Pd3Zn2Al2 (R-3m), (0001) surface, 6.8 Å film
functional: DFT-PBEsol
surface energy: 1.3 J m⁻²

trigonal Al4N3P(11-20) slab (P3m1, no. 156), 6.5 Å film
functional: PET-MAD-S 1.6 (machine-learned potential)
surface energy: 1.2 J m⁻²

Ir8Cu (I4/mmm), (100) surface, 8.1 Å film
functional: PET-OMat-S (machine-learned potential)
surface energy: 2.8 J m⁻²

hexagonal ZrAgAl(11-20) slab (P-6m2, no. 187), 11.2 Å film
functional: r²SCAN+rVV10+SOC
remark: doubtful: it includes the strain energy of another functional's geometry
surface energy: 1.9 J m⁻²

rhombohedral Pd3NiSb8(0001) slab (R-3, no. 148), 3.7 Å film
functional: SevenNet-0 (machine-learned potential)
surface energy: 0.4 J m⁻²

tetragonal Ba2AgO4(100) slab (I4/mmm, no. 139), 10.3 Å film
functional: DFT (LDA)
remark: doubtful: it includes the strain energy of another functional's geometry
surface energy: 1.0 J m⁻²

orthorhombic HfV2P(100) slab (Cmcm, no. 63), 8.3 Å film
functional: BEEF-vdW
remark: doubtful: it includes the strain energy of another functional's geometry
surface energy: 2.7 J m⁻²

Fe2P2O7 (C2/m), (010) surface, 11.9 Å film
functional: MACE-MPA-0 (machine-learned potential)
remark: doubtful: the cells may differ in a second way, such as a distortion that only some of them made, so their differences needn't come from the stated change
surface energy: 0.8 J m⁻²

tetragonal Y4HfN5(110) slab (I4/m, no. 87), 16.0 Å film
functional: r²SCAN+SOC
remark: doubtful: it includes the strain energy of another functional's geometry
surface energy: 1.9 J m⁻²

hexagonal NaGeSb(10-10) slab (P6_3mc, no. 186), 13.9 Å film
functional: DFT-r2SCAN
remark: doubtful: it includes the strain energy of another functional's geometry
surface energy: 0.7 J m⁻²

rhombohedral Cu6Al(11-20) slab (R-3m, no. 166), 5.2 Å film
functional: PET-OMat-S (machine-learned potential)
surface energy: 1.5 J m⁻²

monoclinic Al2NP(010) slab (Cm, no. 8), 8.7 Å film
functional: DFT-HSE06
surface energy: 0.9 J m⁻²